At the TPSS level, VFe2 (#139) (remark: doubtful) shows a net moment of 1.10 μB/atom.
According to sX-LDA, CuGa2PS2 (#119) (+1.5% uniaxial deformation along [001]) has a computed band gap of 1.55 eV.
At the r²SCAN level, CsRbAgBi (#40) shows a mean electron mass of 0.20 m_e.
According to HSE06, Cd2PbS3 (P-3m1) (on the lattice of Mg2PbS3) has a computed smallest direct gap of 2.255 eV.
At the HSE06 level, In2AlN2As (#8) shows a density of states within about 0.2 eV of the Fermi level of 0.071 states/eV per atom.
According to HSE06, Ru6Cd5P (#71) (P = 5 GPa) has a net moment of 0.43 μB/atom.
According to MACE-MPA-0+D3(BJ) (machine-learned potential), CsMg3ZnPAs2 (Pmm2) has a volume of 24.0 Å³/atom.
At the r²SCAN level, SrReF6 (#166) shows a volume of 13.5 Å³/atom.
According to r2SCAN+rVV10, ZrNbSe4 (#10) has a volume of 23.7 Å³/atom.
According to PBEsol+SOC, KUF6 (R-3) has a net moment of 0.10 μB/atom.
According to PBEsol, NiAuAgSn2 (#156) has a density of states within about 0.2 eV of the Fermi level of 0.317 states/eV per atom.
According to r²SCAN, Ru6Cu2IrCo6 (#8) (-0.8% uniaxial deformation along [001]) (remark: not the ground state) has a lattice constant a of 4.555 Å, a lattice constant b of 7.904 Å, a lattice constant c of 10.59 Å, a density of 11.25 g/cm³, a mean distance to the nearest neighbour of 2.555 Å and a shortest distance from Co to its first shell of neighbours of 2.532 Å.
According to rVV10, C4H12Si (#62) (P = 6 GPa) has a volume of 6.9 Å³/atom.
According to WC, Pb2RuTaO6 (#123) has a net moment of 0.10 μB/atom.
According to PBEsol, Ga3AlNP3 (#38) has a bulk modulus of 98 GPa.
According to BLYP, CaRhO6Br (#149) (biaxially strained by -2.4% in the (0001) plane) has an energy relative to the unstrained cell of 12.58 meV/atom and a mean in-plane stress, positive in tension of -6.260 GPa.